Relaxed structures from a DFT study of a free-standing (110) film of 6 cation layers cut from rutile (P42/mnm) TiO2; 2×1 cell, bare, doped with 1 Ta for Ti and 1 N for O per 38 Å² cell

They can include metastable forms, forms that only their symmetry keeps from distorting, and reference structures, such as a clean host or a free molecule. Many lattices were held, and may come from another functional. Learned potentials proposed many of the starting structures, and made any amorphous part.

A film (1 N, 47 O, 1 Ta and 23 Ti atoms), relaxed in r2SCAN+rVV10:
72
Lattice="5.9013 0 0 0 6.4826 0 0 0 33" pbc="T T F"
O 2.948 3.241 7.011
O 5.899 3.241 7.012
Ti 1.474 3.241 8.07
Ti 4.423 3.241 8.07
O 1.473 1.221 8.184
O 4.423 1.221 8.184
O 1.473 5.261 8.184
O 4.423 5.261 8.184
Ti 2.948 0 8.524
Ti 5.899 0 8.524
O 2.948 3.241 9.56
O 5.899 3.241 9.558
O 2.948 0 10.314
O 5.899 0 10.314
Ti 2.948 3.24 11.382
Ti 5.899 3.24 11.376
O 1.472 1.956 11.557
O 4.424 1.956 11.557
O 1.472 4.527 11.557
O 4.424 4.527 11.557
Ti 1.473 6.481 11.717
Ti 4.424 6.481 11.717
O 2.948 0 12.867
O 5.899 0 12.868
O 2.949 3.242 13.555
O 5.899 3.242 13.551
Ti 1.468 3.243 14.731
Ti 4.434 3.243 14.738
O 1.472 1.262 14.847
O 4.423 1.262 14.847
O 1.473 5.222 14.847
O 4.423 5.222 14.848
Ti 2.947 0.001 14.986
Ti 5.898 0.001 14.987
O 2.947 3.242 16.093
O 5.898 3.242 16.104
O 2.947 0 16.857
O 5.899 0 16.858
Ti 2.949 3.24 17.947
Ti 5.9 3.239 18.014
O 1.477 1.969 18.094
O 4.42 1.969 18.094
O 1.476 4.514 18.095
O 4.419 4.514 18.093
Ti 1.474 6.479 18.204
Ti 4.425 6.48 18.201
O 2.949 0 19.406
O 5.898 0 19.401
O 2.949 3.242 20.049
O 5.897 3.242 20.064
Ti 4.386 3.243 21.249
Ti 1.516 3.241 21.259
O 1.469 1.263 21.374
O 4.429 1.263 21.381
O 1.469 5.222 21.375
O 4.429 5.222 21.382
Ti 2.95 0 21.488
Ti 5.899 0.002 21.485
N 2.944 3.243 22.626
O 5.901 3.242 22.642
O 0.015 0.002 23.403
O 2.935 0.002 23.404
Ti 2.966 3.243 24.393
Ti 5.87 3.243 24.408
Ta 1.473 0.002 24.845
O 1.452 2.012 24.807
O 4.451 2.004 24.768
O 1.451 4.474 24.807
O 4.451 4.483 24.766
Ti 4.431 0.002 24.862
O 2.985 0.002 25.983
O 5.867 0.002 25.989

A film (1 N, 47 O, 1 Ta and 23 Ti atoms), relaxed in r2SCAN+rVV10:
72
Lattice="5.9013 0 0 0 6.4826 0 0 0 33" pbc="T T F"
O 0.007 3.277 6.994
O 2.958 3.277 6.994
Ti 1.483 3.278 8.052
Ti 4.433 3.278 8.052
O 1.483 1.257 8.167
O 4.433 1.257 8.167
O 1.483 5.298 8.165
O 4.433 5.298 8.165
Ti 0.007 0.036 8.51
Ti 2.958 0.037 8.51
O 0.007 3.276 9.542
O 2.958 3.276 9.542
O 0.008 0.032 10.3
O 2.958 0.032 10.3
Ti 0.007 3.268 11.36
Ti 2.958 3.268 11.36
O 1.483 1.988 11.542
O 4.434 1.988 11.542
O 1.483 4.557 11.545
O 4.433 4.557 11.545
Ti 1.484 0.024 11.707
Ti 4.434 0.024 11.707
O 0.008 0.031 12.855
O 2.959 0.031 12.855
O 0.008 3.272 13.538
O 2.959 3.272 13.538
Ti 1.482 3.271 14.71
Ti 4.432 3.271 14.71
O 1.483 1.294 14.837
O 4.434 1.294 14.837
O 1.484 5.25 14.837
O 4.435 5.25 14.837
Ti 0.007 0.03 14.989
Ti 2.957 0.03 14.989
O 0.009 3.272 16.082
O 2.959 3.272 16.082
O 0.009 0.031 16.848
O 2.958 0.031 16.848
Ti 0.007 3.271 17.943
Ti 2.958 3.271 17.943
O 1.484 2.004 18.088
O 4.435 2.004 18.086
O 1.483 4.54 18.085
O 4.434 4.54 18.084
Ti 1.482 0.029 18.214
Ti 4.433 0.029 18.213
O 0.007 0.029 19.394
O 2.959 0.029 19.394
O 0.007 3.277 20.058
O 2.961 3.277 20.058
Ti 1.484 3.262 21.227
Ti 4.435 3.263 21.228
O 1.484 1.306 21.368
O 4.435 1.306 21.373
O 1.484 5.243 21.382
O 4.435 5.242 21.385
Ti 0.01 0.026 21.535
Ti 2.957 0.026 21.535
O 0.014 3.271 22.593
O 2.955 3.27 22.593
O 0.008 0.05 23.392
O 2.96 0.051 23.392
Ti 2.972 3.278 24.414
Ti 5.899 3.279 24.415
O 4.435 4.564 24.687
O 1.485 2.062 24.751
N 4.436 2.109 24.819
O 1.485 4.542 24.778
Ti 1.484 0.007 24.895
Ta 4.435 0.141 24.877
O 0.044 0.021 26.006
O 2.924 0.022 26.006

A film (1 N, 47 O, 1 Ta and 23 Ti atoms), relaxed in r2SCAN+rVV10:
72
Lattice="5.9013 0 0 0 6.4826 0 0 0 33" pbc="T T F"
O 0.007 3.273 6.989
O 2.958 3.273 6.989
Ti 1.482 3.276 8.048
Ti 4.433 3.276 8.048
O 1.482 1.254 8.169
O 4.433 1.254 8.169
O 1.482 5.294 8.163
O 4.433 5.294 8.162
Ti 0.007 0.033 8.508
Ti 2.958 0.033 8.508
O 0.007 3.273 9.537
O 2.957 3.273 9.537
O 0.007 0.023 10.297
O 2.958 0.023 10.297
Ti 0.007 3.259 11.354
Ti 2.958 3.259 11.354
O 1.483 1.981 11.535
O 4.433 1.981 11.535
O 1.482 4.549 11.542
O 4.433 4.549 11.542
Ti 1.482 0.015 11.704
Ti 4.433 0.015 11.704
O 0.007 0.024 12.852
O 2.958 0.024 12.852
O 0.007 3.26 13.534
O 2.959 3.26 13.534
Ti 1.481 3.258 14.707
Ti 4.432 3.258 14.707
O 1.483 1.282 14.835
O 4.434 1.282 14.836
O 1.484 5.238 14.832
O 4.434 5.238 14.833
Ti 0.008 0.018 14.986
Ti 2.958 0.018 14.987
O 0.01 3.26 16.08
O 2.959 3.26 16.08
O 0.011 0.017 16.846
O 2.959 0.017 16.846
Ti 0.008 3.257 17.943
Ti 2.959 3.257 17.943
O 1.486 1.99 18.086
O 4.437 1.99 18.082
O 1.486 4.526 18.087
O 4.436 4.527 18.083
Ti 1.486 0.015 18.214
Ti 4.437 0.015 18.209
O 0.008 0.016 19.394
O 2.964 0.016 19.394
O 0.006 3.258 20.055
O 2.966 3.258 20.056
Ti 1.486 3.24 21.229
Ti 4.437 3.241 21.226
O 1.486 1.288 21.366
O 4.437 1.288 21.385
O 1.487 5.227 21.371
O 4.437 5.225 21.389
Ti 0.012 0.005 21.534
Ti 2.963 0.004 21.534
O 0.022 3.257 22.588
O 2.95 3.257 22.588
O 0.042 0.02 23.394
O 2.933 0.021 23.394
Ti 3.019 3.259 24.412
Ti 5.856 3.258 24.413
O 4.438 4.537 24.674
O 1.487 2.04 24.778
N 4.437 2.057 24.76
O 1.487 4.508 24.818
Ta 1.488 0.008 24.89
Ti 4.438 0.118 24.883
O 2.993 0.017 26.011
O 5.884 0.018 26.011

A film (1 N, 47 O, 1 Ta and 23 Ti atoms), relaxed in r2SCAN+rVV10:
72
Lattice="5.9013 0 0 0 6.4826 0 0 0 33" pbc="T T F"
O 0.006 3.215 6.993
O 2.956 3.215 6.993
Ti 1.481 3.212 8.051
Ti 4.432 3.212 8.051
O 1.481 1.193 8.161
O 4.432 1.193 8.161
O 1.481 5.234 8.165
O 4.432 5.234 8.166
Ti 0.006 6.455 8.507
Ti 2.957 6.455 8.506
O 0.006 3.215 9.541
O 2.956 3.215 9.541
O 0.007 6.464 10.296
O 2.957 6.464 10.296
Ti 0.007 3.227 11.359
Ti 2.957 3.227 11.36
O 1.482 1.939 11.547
O 4.433 1.939 11.546
O 1.481 4.507 11.539
O 4.432 4.507 11.538
Ti 1.484 6.471 11.704
Ti 4.432 6.471 11.704
O 0.007 6.462 12.853
O 2.958 6.462 12.851
O 0.007 3.23 13.538
O 2.959 3.23 13.538
Ti 1.483 3.229 14.71
Ti 4.434 3.229 14.711
O 1.481 1.251 14.827
O 4.434 1.251 14.831
O 1.482 5.206 14.837
O 4.435 5.207 14.841
Ti 0.01 6.471 14.973
Ti 2.96 6.471 14.996
O 0.01 3.224 16.083
O 2.957 3.225 16.082
O 0.014 0 16.842
O 2.954 0 16.844
Ti 0.01 3.237 17.947
Ti 2.961 3.237 17.945
O 1.486 1.968 18.102
O 4.434 1.969 18.092
O 1.485 4.505 18.077
O 4.434 4.505 18.067
Ti 1.47 6.477 18.208
Ti 4.453 6.477 18.204
O 0.003 6.468 19.376
O 2.967 6.464 19.401
O 0 3.272 20.057
O 2.971 3.273 20.066
Ti 1.482 3.17 21.239
Ti 4.445 3.298 21.204
N 1.455 1.309 21.406
O 4.444 1.309 21.396
O 1.467 5.211 21.417
O 4.451 5.198 21.372
Ti 0.028 0.034 21.635
Ta 2.921 0.036 21.557
O 2.974 3.29 22.644
O 5.894 3.289 22.645
O 5.898 0.001 23.453
O 2.978 6.477 23.456
Ti 0.007 3.262 24.43
Ti 2.961 3.264 24.431
O 1.486 2.033 24.764
O 4.435 2.033 24.775
O 1.485 4.481 24.798
O 4.436 4.478 24.815
Ti 1.481 0.017 24.948
Ti 4.439 0.017 24.946
O 0.013 0.026 26.007
O 2.958 0.027 26

A film (1 N, 47 O, 1 Ta and 23 Ti atoms), relaxed in r2SCAN+rVV10:
72
Lattice="5.9013 0 0 0 6.4826 0 0 0 33" pbc="T T F"
O 0.003 3.262 6.999
O 2.954 3.262 6.998
Ti 1.478 3.266 8.056
Ti 4.429 3.266 8.056
O 1.479 1.244 8.177
O 4.429 1.244 8.176
O 1.479 5.284 8.171
O 4.43 5.284 8.171
Ti 0.003 0.023 8.518
Ti 2.954 0.023 8.518
O 0.004 3.262 9.547
O 2.955 3.262 9.548
O 0.003 0.014 10.307
O 2.955 0.014 10.308
Ti 0.004 3.252 11.362
Ti 2.954 3.252 11.365
O 1.479 1.971 11.548
O 4.431 1.971 11.55
O 1.479 4.538 11.553
O 4.43 4.538 11.555
Ti 1.479 0.009 11.718
Ti 4.43 0.009 11.719
O 0.005 0.013 12.865
O 2.954 0.013 12.865
O 0.006 3.25 13.547
O 2.954 3.25 13.548
Ti 1.475 3.249 14.715
Ti 4.434 3.249 14.714
O 4.43 1.274 14.848
O 4.431 5.227 14.847
O 1.48 1.274 14.853
O 1.48 5.227 14.852
Ti 0.002 0.008 15.011
Ti 2.954 0.009 15.01
O 0.001 3.25 16.099
O 2.959 3.25 16.087
O 2.96 0.009 16.864
O 5.9 0.008 16.865
Ti 2.951 3.249 17.926
Ti 0.011 3.249 17.966
O 1.483 1.982 18.092
O 4.428 1.986 18.121
O 1.482 4.518 18.091
O 4.427 4.514 18.12
Ti 1.48 0.006 18.244
Ti 4.43 0.007 18.245
O 0.008 0.009 19.415
O 2.952 0.008 19.42
O 0.042 3.254 20.088
O 2.917 3.254 20.069
Ta 4.399 3.254 21.278
O 1.474 1.28 21.423
O 4.44 1.275 21.398
Ti 1.514 3.252 21.361
O 1.474 5.229 21.427
O 4.441 5.235 21.401
Ti 0.03 0.013 21.62
Ti 2.93 0.012 21.624
O 0.003 3.254 22.691
N 2.952 3.256 22.678
O 0.001 0.02 23.432
O 2.96 0.019 23.427
Ti 0.005 3.261 24.518
Ti 2.952 3.262 24.494
O 1.46 2.033 24.846
O 4.451 2.034 24.843
O 1.459 4.49 24.843
O 4.451 4.49 24.839
Ti 1.476 0.021 24.945
Ti 4.436 0.021 24.941
O 0.005 0.02 26.002
O 2.956 0.02 25.991

A film (1 N, 47 O, 1 Ta and 23 Ti atoms), relaxed in r2SCAN+rVV10:
72
Lattice="5.9013 0 0 0 6.4826 0 0 0 33" pbc="T T F"
O 0.007 3.241 6.986
O 2.957 3.241 6.986
Ti 1.482 3.241 8.045
Ti 4.432 3.241 8.045
O 1.482 1.221 8.167
O 4.432 1.221 8.167
O 1.482 5.261 8.167
O 4.433 5.261 8.167
Ti 0.006 0 8.511
Ti 2.957 0 8.512
O 0.007 3.241 9.535
O 2.957 3.241 9.537
O 0.006 0.001 10.3
O 2.956 0 10.301
Ti 0.006 3.242 11.349
Ti 2.957 3.242 11.354
O 1.481 1.958 11.542
O 4.432 1.958 11.541
O 1.48 4.526 11.541
O 4.432 4.526 11.54
Ti 1.48 0.001 11.712
Ti 4.431 0.001 11.711
O 0.005 0 12.86
O 2.956 0 12.859
O 0.004 3.243 13.529
O 2.957 3.243 13.534
Ti 1.475 3.243 14.699
Ti 4.438 3.243 14.7
O 1.48 1.265 14.843
O 4.431 1.265 14.846
O 1.481 5.221 14.845
O 4.431 5.22 14.847
Ti 0.007 0.002 15.009
Ti 2.957 0.002 15.007
O 0.007 3.243 16.071
O 2.953 3.243 16.072
O 0.009 0.004 16.869
O 2.952 0.004 16.866
Ti 0.003 3.244 17.949
Ti 2.962 3.245 17.904
O 1.489 1.977 18.095
O 4.424 1.973 18.073
O 1.488 4.514 18.092
O 4.423 4.518 18.07
Ti 1.482 0.004 18.245
Ti 4.431 0.003 18.244
O 0.005 0.004 19.436
O 2.958 0.004 19.434
O 2.983 3.251 20.078
N 5.866 3.251 20.075
Ti 4.474 3.25 21.246
Ta 1.454 3.251 21.231
O 1.491 1.276 21.46
O 4.426 1.278 21.47
O 1.492 5.226 21.465
O 4.427 5.223 21.475
Ti 2.984 0.009 21.647
Ti 5.881 0.01 21.633
O 0.01 3.251 22.71
O 2.953 3.251 22.742
O 0.01 0.017 23.452
O 2.957 0.017 23.467
Ti 0.005 3.259 24.52
Ti 2.958 3.259 24.511
O 1.474 2.037 24.855
O 4.441 2.037 24.856
O 1.474 4.48 24.85
O 4.441 4.481 24.851
Ti 1.483 0.019 24.953
Ti 4.433 0.019 24.956
O 0.008 0.016 26.011
O 2.958 0.016 26.014

A film (1 N, 47 O, 1 Ta and 23 Ti atoms), relaxed in r2SCAN+rVV10:
72
Lattice="5.9013 0 0 0 6.4826 0 0 0 33" pbc="T T F"
O 2.947 3.247 6.99
O 5.899 3.247 6.987
Ti 1.47 3.248 8.047
Ti 4.425 3.248 8.047
O 1.472 1.228 8.172
O 4.423 1.228 8.169
O 1.472 5.268 8.17
O 4.423 5.268 8.167
Ti 2.948 0.006 8.516
Ti 5.897 0.006 8.517
O 2.95 3.248 9.53
O 5.895 3.248 9.543
O 2.951 0.003 10.306
O 5.894 0.003 10.307
Ti 2.944 3.244 11.337
Ti 0.001 3.244 11.368
O 1.476 1.958 11.53
O 1.475 4.532 11.533
O 4.42 1.962 11.551
O 4.419 4.528 11.553
Ti 1.473 0.002 11.714
Ti 4.423 0.002 11.719
O 2.945 0.004 12.872
O 5.901 0.004 12.867
O 0.025 3.242 13.525
O 2.92 3.242 13.515
Ta 4.406 3.243 14.747
O 4.43 1.248 14.839
Ti 1.51 3.242 14.816
O 4.43 5.237 14.837
O 1.466 1.252 14.857
O 1.466 5.233 14.855
Ti 0.02 0.001 15.028
Ti 2.919 0.001 15.032
N 2.933 3.243 16.113
O 5.897 3.242 16.135
O 2.948 6.482 16.871
O 5.893 6.482 16.875
Ti 2.941 3.241 17.964
Ti 5.896 3.24 18.054
O 1.454 1.968 18.166
O 4.434 1.97 18.162
O 1.453 4.513 18.169
O 4.434 4.511 18.162
Ti 1.466 6.482 18.286
Ti 4.423 6.482 18.275
O 2.945 -0.001 19.439
O 5.894 -0.001 19.444
O 5.895 3.238 20.148
O 2.945 3.238 20.167
Ti 1.475 3.24 21.299
Ti 4.413 3.239 21.299
O 1.469 1.279 21.458
O 4.421 1.279 21.459
O 1.469 5.198 21.457
O 4.421 5.198 21.457
Ti 2.946 6.481 21.646
Ti 5.896 6.48 21.648
O 2.945 3.238 22.712
O 5.896 3.238 22.709
O 2.946 6.478 23.461
O 5.897 6.478 23.463
Ti 2.946 3.236 24.501
Ti 5.897 3.236 24.496
O 1.471 2.014 24.841
O 4.421 2.014 24.841
O 1.471 4.458 24.842
O 4.421 4.458 24.842
Ti 1.471 6.477 24.955
Ti 4.422 6.477 24.955
O 2.947 6.478 26.012
O 5.897 6.478 26.013

A film (1 N, 47 O, 1 Ta and 23 Ti atoms), relaxed in r2SCAN+rVV10:
72
Lattice="5.9013 0 0 0 6.4826 0 0 0 33" pbc="T T F"
O 2.951 3.261 6.994
O 5.901 3.261 6.983
Ti 1.47 3.264 8.049
Ti 4.431 3.264 8.049
O 1.475 1.242 8.188
O 4.427 1.242 8.191
O 1.475 5.284 8.183
O 4.427 5.284 8.186
Ti 0.001 0.021 8.538
Ti 2.951 0.022 8.535
O 0.002 3.262 9.533
O 2.948 3.262 9.532
O 0.004 0.013 10.33
O 2.948 0.014 10.327
Ti 2.955 3.252 11.333
Ti 5.899 3.25 11.369
O 1.484 1.966 11.542
O 4.419 1.963 11.523
O 1.483 4.543 11.547
O 4.418 4.547 11.528
Ti 1.478 0.007 11.736
Ti 4.426 0.007 11.73
O 0 0.013 12.903
O 2.954 0.013 12.902
O 2.973 3.251 13.539
N 5.864 3.252 13.529
Ta 1.442 3.252 14.713
Ti 4.472 3.252 14.715
O 1.486 1.261 14.908
O 4.423 1.264 14.917
O 1.487 5.243 14.908
O 4.423 5.24 14.915
Ti 2.978 0.011 15.06
Ti 5.875 0.011 15.052
O 0.003 3.251 16.156
O 2.952 3.251 16.182
O 0.004 0.009 16.905
O 2.952 0.01 16.917
Ti 0.001 3.249 18.043
Ti 2.955 3.251 17.996
O 1.471 1.984 18.173
O 4.435 1.984 18.174
O 1.47 4.516 18.172
O 4.434 4.517 18.173
Ti 1.481 0.007 18.29
Ti 4.431 0.008 18.302
O 0.004 0.009 19.463
O 2.953 0.009 19.464
O 0.002 3.253 20.154
O 2.953 3.253 20.161
Ti 1.481 3.248 21.302
Ti 4.425 3.248 21.303
O 1.478 1.295 21.463
O 4.429 1.295 21.463
O 1.478 5.211 21.468
O 4.429 5.211 21.468
Ti 0.003 0.008 21.651
Ti 2.953 0.008 21.651
O 0.003 3.253 22.711
O 2.953 3.253 22.712
O 0.003 0.018 23.468
O 2.954 0.018 23.467
Ti 0.003 3.261 24.499
Ti 2.954 3.26 24.501
O 1.479 2.039 24.845
O 4.429 2.039 24.845
O 1.479 4.482 24.839
O 4.429 4.482 24.839
Ti 1.478 0.021 24.958
Ti 4.429 0.021 24.958
O 0.003 0.018 26.017
O 2.954 0.018 26.017

A film (1 N, 47 O, 1 Ta and 23 Ti atoms), relaxed in r2SCAN+rVV10:
72
Lattice="5.9013 0 0 0 6.4826 0 0 0 33" pbc="T T F"
O 2.949 3.213 6.987
O 5.897 3.213 6.987
Ti 1.472 3.207 8.043
Ti 4.423 3.207 8.044
O 1.472 1.188 8.164
O 4.423 1.189 8.17
O 1.472 5.226 8.184
O 4.423 5.225 8.19
Ti 2.947 6.451 8.528
Ti 5.899 6.451 8.528
O 0.001 3.201 9.536
O 2.943 3.201 9.536
O 0.004 6.47 10.314
O 2.94 6.47 10.314
Ti 2.951 3.226 11.344
Ti 5.894 3.226 11.344
O 1.472 4.5 11.548
O 4.422 4.502 11.52
O 1.472 1.942 11.582
O 4.423 1.941 11.555
Ti 1.473 6.47 11.742
Ti 4.423 6.468 11.733
O 2.955 6.445 12.876
O 5.891 6.444 12.876
O 2.979 3.263 13.552
O 5.865 3.262 13.551
Ta 1.471 3.181 14.759
Ti 4.422 3.313 14.776
N 1.471 1.247 14.892
O 4.422 1.27 14.898
O 1.472 5.212 14.916
O 4.422 5.183 14.885
Ti 0.011 0.036 15.06
Ti 2.931 0.036 15.059
O 2.957 3.263 16.163
O 5.887 3.264 16.163
O 2.958 6.474 16.943
O 5.886 6.474 16.944
Ti 2.948 3.246 18.049
Ti 5.893 3.247 18.049
O 1.471 1.985 18.166
O 4.422 1.985 18.179
O 1.471 4.502 18.181
O 4.421 4.5 18.195
Ti 1.47 0.003 18.298
Ti 4.421 0.002 18.287
O 0 0.005 19.481
O 2.942 0.005 19.48
O 2.943 3.241 20.158
O 5.898 3.242 20.158
Ti 1.469 3.249 21.315
Ti 4.42 3.248 21.311
O 1.47 1.29 21.472
O 4.42 1.29 21.468
O 1.47 5.199 21.471
O 4.421 5.2 21.467
Ti 2.945 0.007 21.642
Ti 5.895 0.007 21.642
O 2.947 3.246 22.714
O 5.895 3.246 22.714
O 2.946 0.007 23.465
O 5.896 0.007 23.465
Ti 2.946 3.25 24.505
Ti 5.897 3.25 24.505
O 1.471 2.029 24.847
O 4.421 2.029 24.848
O 1.471 4.47 24.845
O 4.421 4.47 24.846
Ti 1.471 0.009 24.954
Ti 4.422 0.009 24.954
O 2.946 0.008 26.013
O 5.897 0.008 26.013
